Calculated properties

Task: estimate the r²SCAN+rVV10 result for the reaction N-H* + Hf(NEtMe)4 → N-Hf(NEtMe)3* + HNEtMe (first ligand exchange) on β-Si3N4(0001) substrate with reactive-site densities of 6.0 NH2/nm² and 6.0 NH/nm² (A = 1.50 nm² per surface cell) (remark: not checked against measurements; includes a rearrangement after desorption).
Answer: desorption energy of the gas-phase product -0.09 eV